Calculated properties

- monoclinic Zn3Cd3S2Te2Se2 (space group Pm): r2SCAN hole mass (harmonic mean over directions) 0.305 m_e, energy of mixing from Cd3Zn3S2Se4 and Cd3Zn3S2Te4 in the Pm structure -0.361 meV/atom